Simulation summary

TiNb (P4/nmm, tetragonal) by PET-OMAD-S (machine-learned potential) → ΔH<sub>f</sub> 0.0 eV per atom
ZnHgGe<sub>2</sub>P<sub>3</sub>As (P1, triclinic) by PBEsol+D3(BJ) → electron effective mass m* 0.04 m₀